Calculated properties

## Y2HfIr2In3 [Amm2]
r2SCAN results
mean Bader atomic volume of yttrium: 15.1 Å^3
mean Bader atomic volume of hafnium: 14.6 Å^3
mean Bader atomic volume of iridium: 26.6 Å^3
mean Bader atomic volume of indium: 25.7 Å^3

## Nd3CuGeSe7 [P6_3]
r2SCAN+rVV10 shifted to the HSE06 gap results
refractive index perpendicular to the c axis at 589 nm: 3.16
n_c(589 nm): 3.03